Within rev-vdW-DF2 with HSE06 band edges, substitutional Sb on the As site (SbAs) in zinc-blende aluminium arsenide in F4̄3m (with the pure elements as reservoirs) (remark: not checked against measurements) is found to have a formation energy with Fermi level in mid gap of 1.03 eV and a most stable charge with Fermi level in mid gap of 0.00 e.
Within DD-PBE0, interstitial molecular O₂ in amorphous indium gallium oxide (In:Ga = 1:1) (at a site beside a void where it rests at charge 0 as a triplet O2 molecule, with O bonded to no metal, and O bonded to no metal, Fermi level at the conduction band minimum, against O2 gas) (remark: a learned potential made the glass; not checked against measurements, and a related check on crystals missed; without dispersion; one site in one model; includes a lasting rearrangement of the glass) is found to have a formation energy (charge -2) of -1.41 eV.
Within rev-vdW-DF2, C₂H₅* → C₂H₄* + H* on Cu(111) is found to have a C-H distance in the transition state (breaking bond) of 1.56 Å, a magnitude of the transition state's imaginary frequency (rigid slab) of 988 cm-1, a net Bader charge on the adsorbate in the transition state of -0.22 e and a zero-point correction to the forward barrier of -0.14 eV.
Within RPBE//rev-vdW-DF2, SiHCH₃(ads) → SiCH₃(ads) + H(ads) on Si-terminated IrSi(011) (axes b < a < c) (remark: the saddle has no imaginary mode on a rigid slab) is found to have an activation barrier from the adsorbed reactant of 0.38 eV.
The reaction O-H* + Hf(NEtMe)4 → O-Hf(NEtMe)3* + HNEtMe (first ligand exchange) on hydroxylated wurtzite ZnO(0001) (5.6 bridging OH nm⁻²) (1.08 nm² cell) was studied in r²SCAN+rVV10 (remark: crowded by its periodic images; other bonds change too; the polar slab has an unscreened field), where its Bader charge of the reacting H atom at the transition state equals 0.56 e, its Bader charge of the reacting Hf atom at the transition state equals 2.60 e and its Bader charge of the reacting N atom at the transition state equals -1.22 e.
cation–anion codoped Pca2₁ HfO₂ (Ta on 3.12% of cation sites, N on 1.56% of anion sites) (stress-free, one quasi-random Hf31TaO63N cell, uniform polarization reversal through the tetragonal structure) was studied in DFT (r2SCAN) (remark: the same calculation in r2SCAN+rVV10 missed its lab check; real films switch at far lower fields), where its intrinsic coercive field from the path's steepest slope (forward) equals 18.2 MV/cm and its intrinsic coercive field from the path's steepest slope (backward) equals 19.3 MV/cm.
A surface Ti atom (bonded to 5 C; 0.1 Å below the surface's top heavy atom; one of 13 alike) of bare (100) face of TiC was studied in r²SCAN ΔSCF on r²SCAN+rVV10 geometries (remark: its lab check passed, but had no case like this; its calibration, in a metal, may not carry over), where its core-level Ti 2p3/2 binding energy (from the Fermi level, calibrated to one measured line) equals 454.16 eV.
Within r²SCAN+rVV10, the reaction O-H* + BuCN → O-(BuCN·H)* (BuCN = pentanenitrile) on OH-terminated amorphous HfO₂ (6.7 OH nm⁻²) (1.19 nm² cell) (remark: this method missed its lab check on barriers; one patch of a glass that a learned potential made) is found to have an activation barrier (from the adsorbed state) of 1.34 eV and a transition-state energy (relative to the separated reactants) of 0.16 eV.
Within LAK on r²SCAN geometries, an O atom (neighbours Ga at 1.87 Å (which has 4 O), Ga at 1.88 Å (3 O), Ga at 2.10 Å (6 O); 2.67 Å from the defect) at an O vacancy (charge +1; the missing O was bonded to 2 In and 2 Ga; nearest metals Ga at 1.8 Å, In at 2.5 Å, Ga at 2.6 Å, In at 2.8 Å and Ga at 3.4 Å) in amorphous indium gallium oxide with an atomic In:Ga ratio of 2:1 (remark: a learned potential made the glass; it may ionize in a larger cell; this form is never the stable one in HSE06) is found to have a net s spin on the atom (in its PAW sphere) of 0.009 electrons and a net p spin on the atom (in its PAW sphere) of 0.064 electrons.
Within harmonic transition-state theory on RPBE//rev-vdW-DF2, the elementary step CH₃C* + * → CH₂C* + H* on CoSi₂(111) with Si termination is found to have a log10 of the forward rate constant in s⁻¹ (200 °C) of 3.0, a log10 of the forward rate constant in s⁻¹ (300 °C) of 4.6, a log10 of the forward rate constant in s⁻¹ (400 °C) of 5.8 and a log10 of the backward rate constant in s⁻¹ (300 °C, per site at unit coverages) of 4.7.
Within rev-vdW-DF2, the band of the antisymmetric deformation of CH3 bonded to Si (4 modes per cell) at the reacting site after the step N-H* + SiMe3(NMe2) → N-SiMe2(NMe2)* + CH4 on β-Si₃N₄(0001) with NH₂ and NH coverages of 6.0 and 6.0 nm⁻² (1.5 nm² cell) (remark: not checked against measurements; the product may have lower forms) is found to have an infrared intensity (per cell, field normal to the surface) of 3.9 km/mol.
Within r²SCAN+rVV10//rev-vdW-DF2, the reaction N2* → 2 N* on Mo(110) precovered with 10.7 O per nm² (1.12 nm² cell) (remark: not checked against measurements; the layer rearranges into a higher form than its reference, and a lower one may exist; the layer has a lower arrangement that the search missed) is found to have a reaction energy (each species adsorbed separately) of -2.74 eV.
Within RPBE-D3//r²SCAN+rVV10, AlEt3 adsorbed on hydroxylated α-Al2O3(0001), with 15.3 bridging OH per nm² (coverage 0.73 per nm², intact) (remark: not checked against measurements; counts from the monomer, though the vapour can be largely dimers) is found to have an adsorption energy (negative if bound) of -1.63 eV.
Within RPBE on rescaled r²SCAN geometries, N trapped at a vacancy in W in Im-3m (vacancies in equilibrium, under 1 bar of N2, if no compound forms) (remark: not checked against measurements) is found to have a log10 of the solubility in N atoms per host atom (100 °C) of -38.5, a log10 of the solubility in N atoms per host atom (400 °C) of -23.0 and a log10 of the solubility in N atoms per host atom (800 °C) of -15.7.
A surface Si atom (bonded to 3 Si, and to Mg of the adsorbate; level with the adsorbate-free surface's top heavy atom; one of 2 alike) beside intact adsorbed MgCp2 on bare Si(100), with buckled dimers (p(2×2)) (coverage 0.85 per nm²) was studied in r²SCAN on r²SCAN+rVV10 geometries (remark: partly dissociated, with a bond stretched by over 18%), where its Bader charge of Si (ground state) equals -0.21 e and its Bader charge of Si (with the core hole, counting its charge) equals -1.30 e.
Within PBE0-D3(BJ)//ωB97X-D3(BJ), the Au⁻ + PH₃ channel in DEA to Au(PH₃) in the gas phase (remark: not checked against measurements) is found to have a thermochemical threshold energy at 0 K of -1.13 eV.
Within DD-PBE0 on HSE06 geometries, a Zn antisite on the Ga site neighboring substitutional N on the O site (ZnGa–NO) in indium gallium zinc oxide in P2/m (Ga and Zn ordered in rows, charge +3, spin 1/2, on the O site with 1 Ga and 3 In at a mean 2.15 Å, about C1 symmetry, nucleus: Ga with 5 O at 1.85 to 2.23 Å, 3.52 Å from the atom with the most spin) is found to have a quadrupole coupling eQVzz/h of ⁶⁹Ga of 20.7 MHz and a net spin on the atom (in its Voronoi cell) of 0.000 electrons.
Within r²SCAN+rVV10//rev-vdW-DF2, BBB* → B2* + B* on Ru(101̄5) (remark: the same calculation in rev-vdW-DF2 missed its lab check) is found to have an activation barrier from the adsorbed reactant of 0.58 eV.
Within PBE0-D3(BJ)/SMD//B3LYP-D4, the aqueous cleavage of the Ge-O bond of GeCl(OH)2-OGeH3 (a cluster model of GeO2) by HF (3 further explicit waters, etchant at 1 mol/L, associative path) (remark: this method missed its lab check; the change with temperature is unreliable) is found to have a log10 of the Eyring rate per bond in s⁻¹ (80 °C, 1 mol/L of etchant) of 5.8.
V_O near the Al₂O₃/GaN(0001) interface (2.9 Å into the amorphous Al2O3 from interface 2, the N face, (000-1), of GaN against Al2O3, at a site bonded to 3 Al) was studied in hybrid DFT (HSE06) (remark: one site in one model; includes a wider rearrangement of the stack; a lower structure may be missing; this method missed its lab check), where its effective correlation energy U (charge +1) equals -0.71 eV.
Within hybrid DFT (HSE06), interstitial Co (Coᵢ) in cubic boron monophosphide (remark: a lower state may be missing; less sure for a partly filled d or f shell; this method missed its lab check) is found to have a transition level above valence band (+1/0) of 1.16 eV and a transition level below conduction band (+1/0) of 0.80 eV.
Within PBE0-D3(BJ)//ωB97X-D3(BJ), the gas-phase dissociative electron attachment e⁻ + Sn(OMe)4 → Sn(OMe)3 + OCH3⁻ (remark: not checked against measurements) is found to have a thermochemical threshold energy at 0 K of 1.46 eV.
Within ωB97X-D3(BJ), gaseous SiCl(OH)3⁺ (doublet, cation of: chlorotrihydroxysilane) is found to have a zero-point energy of 1.207 eV, a lowest harmonic wavenumber of 149 cm-1 and a highest harmonic wavenumber of 3892 cm-1.
Within DFT (r2SCAN), tetragonal (P42/nmc) ZrO₂:Er with Er at a cation-site fraction of 6.25% and compensating V_O at an O-site fraction of 1.56% (clamped to the polar phase's (111) plane at +2% biaxial strain, in its own lowest orientation, one quasi-random Zr30Er2O63 cell) (remark: not checked against measurements; the tetragonal cell is distorted, and is tetragonal only on average) is found to have a mean optical permittivity of 4.94.
An In atom (neighbours O at 2.09, 2.17, 2.18, 2.22, 2.23 and 2.30 Å; nearest metal In at 3.22 Å; 7.03 Å from the defect) at an O vacancy holding one H (charge 0; as H on metal; the missing O was bonded to 2 In and 2 Ga; nearest metals Ga at 2.0 Å, In at 2.3 Å, Ga at 2.4 Å, In at 2.4 Å and Ga at 3.4 Å) in amorphous In-Ga oxide (In:Ga = 3:1) was studied in DFT (r2SCAN) (remark: a learned potential made the glass; it may ionize in a larger cell; this form is never the stable one in HSE06), where its net s spin on the atom (in its PAW sphere) equals 0.002 electrons, its net p spin on the atom (in its PAW sphere) equals 0.000 electrons and its net d spin on the atom (in its PAW sphere) equals 0.000 electrons.
wurtzite AlN with Zn on 4.17% of the cation sites and Sn on 4.17% of the cation sites (stress-free, one quasi-random Al44Zn2Sn2N48 cell) was studied in r²SCAN+rVV10, where its static permittivity perpendicular to c (at fixed strain) equals 8.06 and its static permittivity along c (at fixed strain) equals 9.50.
The etch step *NbF2 + *F → NbF3(g) (the Nb is an adatom, and takes F from the terrace) on Nb(110) with 0.8 F per nm² on its terrace (1.23 nm² cell) was studied in r²SCAN+rVV10, where its zero-point correction to the activation barrier equals -0.02 eV.
the aqueous conversion of [Ni(C6H6NO6)(H2O)2]⁻ (octahedral, triplet, ligand bound by 1 amine N and 3 carboxyl O) to [Ni(C6H6NO6)(H2O)3]⁻ (octahedral, triplet, ligand bound by 1 amine N and 2 carboxyl O) (balanced by liquid water; ligand, in any protonation state: nitrilotriacetate) was studied in LC-ωPBE-D3(BJ)/SMD//B3LYP-D4 with no outer waters (remark: not checked against measurements), where its standard Gibbs energy change at 25 °C equals 31.2 kJ/mol.
Within DFT (r2SCAN), interstitial O at the coincidence interface of Al3Sc(111) with Si-terminated 3C-SiC(111) (one solute atom per 1.16 nm², matched at 4:13 surface cells, rotated by 13.9°, SiC strained by 4.1% and 4.1%) (remark: not checked against measurements; an idealized interface, with no sites tried inside the SiC; the conductor would break within itself first; includes a transfer of charge that parted faces wouldn't have) is found to have a free-surface segregation energy from an interstitial site in bulk Al3Sc (negative if bound) (solute on the SiC fracture surface) of -0.48 eV.
Within DFT (r2SCAN), H interstitial in amorphous In-Ga-Zn-O (In:Ga:Zn = 2:2:1) (charge +1, as a hydroxyl whose O is bonded to Ga at 1.83 Å, In at 2.18 Å, with the next O 1.69 Å from H) (remark: a learned potential made the glass; this method's wavenumbers just missed their lab check) is found to have a harmonic O-H stretch wavenumber of 3268 cm-1, a O-H bond length of 0.986 Å and a Bader charge of H of 0.63 e.
Within LAK + Landauer transport, sulfur at a coherent Σ3 (111)[11̄0] twin boundary in face-centered cubic rhodium (substituting for Rh, 1.33 solute atoms per nm²) (remark: the same calculation in r2SCAN missed its lab check on pure metals' clean boundaries; may not be converged) is found to have a specific resistance added to the clean boundary's of 0.0991 fΩ m², a specific resistance of 0.166 fΩ m², a mean electron reflection probability of 27.1 % and a Landauer conductance per area of 1.631 ×10¹⁵ S/m².
Within DFT (r2SCAN), the 12 O atoms (those within 4 Å of the defect) at an O vacancy (charge +2; the missing O was bonded to 3 In; nearest metals In at 2.4 Å, In at 2.6 Å, In at 2.8 Å, In at 3.8 Å and In at 3.9 Å) in amorphous In2O3 (remark: not checked against measurements; a learned potential made the glass; without the cell's charged background, about 0.2 eV higher per unit of positive charge) is found to have a mean initial-state O 1s binding-energy shift (relative to the same atoms without the defect) of 0.20 eV.